orthorhombic Gd2(CN2)NI (201) (Cmmm) by DFT-r2SCAN -> VBM depth below vacuum 4.8 eV
tetragonal Ta2N (310) (P4_2/mnm) by DFT-r2SCAN -> work function φ 4.4 eV